Calculated properties

* Ta3O8 (Pmma), -1.5% uniaxial strain along [010]: r2SCAN+SOC DOS near E$_F$ (about ±0.4 eV) 0.404 states/eV per atom
* FeO$_4$ (I$\bar{4}$2m), on the lattice of RuO4: GW (G0W0@HSE06) calculated lowest direct band-gap energy E$_{dir}$ 4.700 eV
* Cu$_2$MnSiS$_3$Se (Cm): optPBE-vdW calculated band gap 0.5 eV
* Hg$_3$Zn$_2$S$_2$Te$_3$ (Imm2): AM05 atomic volume 28 Å³ per atom
* Ti$_6$Fe$_2$Co$_3$Ir (I4mm), -1.5% biaxial strain in the (110) plane: PBEsol magnetization M 0.2 μB/atom
* BaSrGeAs$_2$ (P2$_1$), +1.5% biaxial strain in the (001) plane, other dimensions held: MACE-MPA-0 (machine-learned potential) strain energy 3.571 meV/atom, mean in-plane stress (negative in compression) 1.216 GPa
* Hf$_3$In (P6$_3$/mmc): HSE06 calculated band gap 0.0 eV
* YNb$_2$Al$_4$ (I4/mmm): HSE06 calculated band gap 0.0 eV